DFT results

crystal & space group & theory & result & experimental value \\
\hline
ZnNiF$_4$ & P2$_1$/c & r²SCAN & calculated smallest direct band-gap energy E$_g$,dir 3.48 eV & - \\
AgBiTe2 & P3m1 & HSE06 & calculated smallest direct band-gap energy E$_g$,dir 1.12 eV & AgBiTe2 (rocksalt (B1), Fm-3m): band gap = 0.3 eV \\
MgPo & Fm$\bar{3}$m & HSEsol & calculated smallest direct band-gap energy E$_g$,dir 1.30 eV; mass density 6.90 g cm⁻³; energy above the lowest-energy combination of other phases 23 meV atom⁻¹ & MgPo (NiAs type, P63/mmc): density = 6.7 g/cm³ (calculated from lattice parameters) \\
SrHfF$_6$ & R$\bar{3}$m & HSE06 & calculated smallest direct band-gap energy E$_g$,dir 9.07 eV & - \\
CdNiPt$_2$O$_6$ & Cmmm & r²SCAN & calculated smallest direct band-gap energy E$_g$,dir 0.71 eV & - \\
AgInS2 & R-3m & HSE06 & calculated smallest direct band-gap energy E$_g$,dir 0.91 eV & AgInS2 (tetragonal chalcopyrite, I-42d): band gap = 1.87 eV \\
Fr2BeOs(CN)6 & Fm-3m & HSE06 & calculated smallest direct band-gap energy E$_g$,dir 5.49 eV & - \\
LiCoO2 & No. 2 & HSE06 & calculated smallest direct band-gap energy E$_g$,dir 2.76 eV & - \\
In$_2$ZrBr$_6$ & P4/mnc & HSE06 & calculated smallest direct band-gap energy E$_g$,dir 3.05 eV & - \\
C$_4$O$_4$N$_2$SBr$_2$ & C2/c & r²SCAN+D4 & calculated smallest direct band-gap energy E$_g$,dir 2.26 eV & - \\
Li$_2$CoMn$_3$O$_8$ & R$\bar{3}$m & r²SCAN+U & calculated smallest direct band-gap energy E$_g$,dir 1.19 eV & - \\
GdLuS$_3$ & Pnma & r²SCAN & calculated smallest direct band-gap energy E$_g$,dir 2.37 eV & - \\
Li4SnO4 & C2/m & r²SCAN & calculated smallest direct band-gap energy E$_g$,dir 3.44 eV & - \\
Ca3N2 & R-3c & HSE06 & calculated smallest direct band-gap energy E$_g$,dir 1.83 eV; mass density 2.72 g cm⁻³ & Ca3N2 (cubic, Ia-3): density = 2.64 g/cm³; Ca3N2 (α, anti-bixbyite, Ia-3): band gap = 1.55 eV \\
Ag$_2$Se$_7$S$_8$ & C2 & PBE & calculated smallest direct band-gap energy E$_g$,dir 0.88 eV & - \\
LiOH·2H$_2$O & Ama2 & HSE06 & calculated smallest direct band-gap energy E$_g$,dir 6.62 eV & - \\
CuHgSeCl & Pbam & HSE06 & calculated smallest direct band-gap energy E$_g$,dir 1.87 eV & - \\
FeSbO$_4$ & I4$_1$md & HSE06 & calculated smallest direct band-gap energy E$_g$,dir 3.06 eV & - \\
V4AsCl5 & C2/m & HSE06 & calculated smallest direct band-gap energy E$_g$,dir 2.88 eV & - \\
BaBi$_2$O$_4$ & P4/mmm & r²SCAN+rVV10 & calculated smallest direct band-gap energy E$_g$,dir 0.98 eV & - \\
Ir$_3$SBr$_7$ & P3m1 & HSE06 & calculated smallest direct band-gap energy E$_g$,dir 2.34 eV & - \\
ZnAl2S4 & R3m & HSE06 & calculated smallest direct band-gap energy E$_g$,dir 1.74 eV & - \\
SrMg$_2$Sb$_2$ & P$\bar{3}$m1 & HSE06 & calculated smallest direct band-gap energy E$_g$,dir 2.20 eV & - \\
Tl$_2$GaAlSe$_4$ & P$\bar{4}$m2 & HSE06 & calculated smallest direct band-gap energy E$_g$,dir 1.97 eV & - \\
Rb$_2$CuFeF$_6$ & I4/mmm & r²SCAN+U & calculated smallest direct band-gap energy E$_g$,dir 0.58 eV & - \\
Li$_5$P$_3$O$_4$N$_4$ & P1 & HSE06 & calculated smallest direct band-gap energy E$_g$,dir 7.56 eV & - \\
orthorhombic Bi$_2$Se$_3$ & - & PBE & calculated smallest direct band-gap energy E$_g$,dir 0.94 eV & Bi2Se3 (tetradymite, R-3m): band gap = 0.27 eV (298 K) \\
VCl$_5$ & C2/m & HSE06 & calculated smallest direct band-gap energy E$_g$,dir 2.07 eV & - \\
LaSeI & P63/mmc & HSEsol & calculated smallest direct band-gap energy E$_g$,dir 0.99 eV; mass density 6.70 g cm⁻³ & - \\
CsPbBiF$_6$ & Ima2 & HSE06 & calculated smallest direct band-gap energy E$_g$,dir 4.97 eV & - \\
LiBePO$_4$ & I$\bar{4}$ & r²SCAN0 & calculated smallest direct band-gap energy E$_g$,dir 10.42 eV; mass density 2.74 g cm⁻³; energy above the lowest-energy combination of other phases 14 meV atom⁻¹ & - \\
chalcopyrite CdSiAs$_2$ & - & HSEsol & calculated smallest direct band-gap energy E$_g$,dir 1.54 eV; mass density 5.17 g cm⁻³ & band gap = 1.52 eV, density = 5.12 g/cm³ (chalcopyrite, from lattice constants) \\